CoSiPt4 (No. 65) by PBEsol -> ΔE_f -0.34 eV/atom
NiPtSi2 (No. 31) by BEEF-vdW -> ΔE_f -0.51 eV/atom
MoCrW (No. 115) by r²SCAN -> ΔE_f 0.42 eV/atom
ScPd5Al4 (P4/mmm) by r²SCAN+SOC -> ΔE_f -0.90 eV/atom
Pb6S5Se (No. 12) by mBEEF (remark: doubtful: it includes the strain energy of another functional's geometry) -> ΔE_f -0.55 eV/atom
Lu6AsS4 (No. 63) by HSE06 (remark: doubtful: it includes the strain energy of another functional's geometry) -> ΔE_f -1.73 eV/atom
WCoRu3 (No. 8) by r²SCAN -> ΔE_f 0.13 eV/atom
Cu2Sc2SiGeSe8 (No. 5) by PBEsol -> ΔE_f -0.66 eV/atom
Ti2CuAl4 (No. 166) by SevenNet-0 (machine-learned potential) (remark: doubtful: it relaxed to a cell whose proportions differ from the given one's by over 8%) -> ΔE_f -0.24 eV/atom
rutile WO2 (P42/mnm) by HSE06 (remark: doubtful: it includes the strain energy of another functional's geometry) -> ΔE_f -1.80 eV/atom [measured: WO2 (monoclinic, P21/c): formation enthalpy = -589.5 kJ/mol (298 K)]
SrTiF6 (No. 225) by r²SCAN -> ΔE_f -3.93 eV/atom
CoVAl (I4mm) by r²SCAN -> ΔE_f -0.29 eV/atom
Lu3TiSn2N2 (No. 156) by PBEsol -> ΔE_f -1.23 eV/atom
Sc8C4S2TeSe (Imm2) by SG4 (remark: doubtful: it includes the strain energy of another functional's geometry) -> ΔE_f -1.19 eV/atom
Bi3O4Cl (P4/mmm) by AM05 -> ΔE_f -1.23 eV/atom
In5CuSe6S2 (No. 160) by r²SCAN -> ΔE_f -0.66 eV/atom
Tl2ZnSnSe4 (No. 121) by MS-PBEl -> ΔE_f -0.42 eV/atom
Sc2AsPO6 (No. 160) by r²SCAN -> ΔE_f -2.68 eV/atom
Cd2PbSiP4 (No. 121) by r²SCAN -> ΔE_f -0.10 eV/atom
C18H16S2 (No. 14) by SevenNet-l3i5+D3(BJ) (machine-learned potential) -> ΔE_f -0.07 eV/atom
LiBeP (P63/mmc) by r²SCAN -> ΔE_f -0.65 eV/atom
InBi (No. 10), P2/m atomic arrangement with 50% mixed pairs by r²SCAN -> ΔE_f 0.03 eV/atom
LiAuH2 (R-3m) by PBEsol -> ΔE_f -0.27 eV/atom
ZrTiAg8 (No. 12) by PET-MAD-S 1.6 (machine-learned potential) -> ΔE_f 0.01 eV/atom
CsAuHgTe2 (No. 67) by r²SCAN -> ΔE_f -0.57 eV/atom
Ca3Mn2CoRu3Sb6 (No. 22) by PBEsol (remark: doubtful) -> ΔE_f -0.28 eV/atom
Zn2CrS4 (Aem2) by rev-vdW-DF2 -> ΔE_f -0.50 eV/atom
CuAgAl2S3Te (No. 6) by PET-OMat-S (machine-learned potential) -> ΔE_f -0.58 eV/atom
ScPtAg2 (P4/mmm) by r²SCAN -> ΔE_f -0.48 eV/atom
SrCa2TeN4 (No. 31) by PBEsol -> ΔE_f -0.53 eV/atom
UGeSe (No. 139) by PBEsol -> ΔE_f -0.77 eV/atom
Pt3Ag5 (No. 166) by vdW-DF-cx (remark: doubtful: it includes the strain energy of another functional's geometry) -> ΔE_f -0.01 eV/atom